RPA@r2SCAN predicts that tetragonal Mo2RuNi intermetallic (space group P4/mmm) has a ΔEf of 0.01 eV/atom.
DFT-HSE06 predicts that β-cuprous mercuric iodide (under uniaxial strain of +1.5% in the [001] direction) has a mean transverse normal strain of -0.457 %.